First-principles data

With HSE06, we obtain for the Ta_Hf–Zr_Hf center in ferroelectric orthorhombic hafnium dioxide (charge -1, spin 1, about C1 symmetry, nucleus: O with 1 Hf at 2.01 Å, 1 Zr at 2.08 Å and 1 Ta at 2.16 Å, 2.16 Å from the atom with the most spin) (remark: the electron may be partly the host's own) a net p spin on the atom (in its PAW sphere) of 0.003 electrons.